Computed values

Q: What does r2SCAN give for BaAuSi (Pmma) (on the lattice of SrAuSi) (remark: doubtful)?
A: The N(E) within ~0.2 eV of E_F is 0.321 states/eV per atom.